DFT results

We ran r²SCAN on hexagonal Zr4C3Sb in P63/mmc and found that its spectral width of the indefinite-permittivity range is 0.00 eV and its avg. Im ε_inter for λ from 800 to 2500 nm is 33.

When orthorhombic Ni5AuZn6 in Cmmm is calculated with r²SCAN, the spectral width of the indefinite-permittivity range is 0.00 eV and the avg. Im ε_inter for λ from 800 to 2500 nm is 20.

When orthorhombic ordered LaGa2.5Al1.5 in Ibam is calculated with r²SCAN, the spectral width of the indefinite-permittivity range is 0.00 eV and the avg. Im ε_inter for λ from 800 to 2500 nm is 54.

We ran r²SCAN+rVV10 on orthorhombic Y2Te5 in Cmcm and found that its spectral width of the indefinite-permittivity range is 1.74 eV and its avg. Im ε_inter for λ from 800 to 2500 nm is 10.

When monoclinic Y6Bi3SbSe2 in C2/m is calculated with r²SCAN+rVV10, the spectral width of the indefinite-permittivity range is 0.00 eV and the avg. Im ε_inter for λ from 800 to 2500 nm is 3.0.

When monoclinic Ag3Zn7Ga2 in P2/m is calculated with r²SCAN, the spectral width of the indefinite-permittivity range is 0.00 eV and the avg. Im ε_inter for λ from 800 to 2500 nm is 74.

When orthorhombic TiW2 in Fmmm is calculated with r²SCAN, the spectral width of the indefinite-permittivity range is 0.00 eV and the avg. Im ε_inter for λ from 800 to 2500 nm is 34.

When tetragonal CaCu4Si3 in P4/mmm is calculated with r²SCAN, the spectral width of the indefinite-permittivity range is 0.00 eV and the avg. Im ε_inter for λ from 800 to 2500 nm is 27.

When tetragonal La2CoZnIn in P4/mmm is calculated with r²SCAN, the spectral width of the indefinite-permittivity range is 0.00 eV and the avg. Im ε_inter for λ from 800 to 2500 nm is 43.

When tetragonal ScAgGe2 in P4/mmm is calculated with r²SCAN, the spectral width of the indefinite-permittivity range is 0.00 eV and the avg. Im ε_inter for λ from 800 to 2500 nm is 47.

When orthorhombic Sr3Ni2Si3 in Cmcm is calculated with r²SCAN, the spectral width of the indefinite-permittivity range is 0.00 eV and the avg. Im ε_inter for λ from 800 to 2500 nm is 23.

We ran r²SCAN+rVV10 on rhombohedral TiSb3S8 in R-3m and found that its spectral width of the indefinite-permittivity range is 0.36 eV and its avg. Im ε_inter for λ from 800 to 2500 nm is 7.5.

When orthorhombic LaIn6Bi in Cmmm is calculated with r²SCAN, the spectral width of the indefinite-permittivity range is 0.00 eV and the avg. Im ε_inter for λ from 800 to 2500 nm is 68.

When tetragonal Ca2Zn3Al5 in P-4m2 is calculated with r²SCAN, the spectral width of the indefinite-permittivity range is 0.13 eV and the avg. Im ε_inter for λ from 800 to 2500 nm is 28.

When VNi2Ru in P4/mmm is calculated with r²SCAN, the spectral width of the indefinite-permittivity range is 0.00 eV and the avg. Im ε_inter for λ from 800 to 2500 nm is 72.

When hexagonal Ca3Ge5 in P-62m is calculated with r²SCAN, the spectral width of the indefinite-permittivity range is 0.00 eV and the avg. Im ε_inter for λ from 800 to 2500 nm is 13.